Simulation summary

With DFT (r2SCAN), we obtain for O migration by the interstitial mechanism in zinc-blende ZnS (F-43m) (path: the lowest for long-range travel, charge -2) (remark: it may have changed its form; not checked against measurements) a migration barrier at +2% biaxial strain in the (001) plane in the most favourable orientation of 1.809 eV.
Calculations on P_{i} diffusion in zinc-blende AsGa (No. 216) (path: the lowest for long-range travel, charge -1) with DFT (r2SCAN) (remark: it may have changed its form; this method missed its lab check) yield a migration barrier at +2% biaxial strain in the (001) plane in the most favourable orientation of 0.900 eV.
With DFT (r2SCAN), we obtain for H migration by the interstitial mechanism in 3C-SiC (F-43m) (path: the lowest for long-range travel, charge +1) (remark: it may have changed its form; not checked against measurements) a migration barrier at +2% biaxial strain in the (001) plane in the most favourable orientation of 0.582 eV.